At the HSE06@PBE level, pyrochlore cadmium pyrotantalate (under +6.75% shear between [001] and [110]) shows a computed minimum vertical band gap of 4.051 eV.

At the EAM (force field) level, Cu6TaTi [Pmm2] (remark: doubtful: it relaxed to a cell whose proportions differ from the given one's by over 8%; without LO-TO splitting) shows an ω_max(Γ) of 295 cm⁻¹.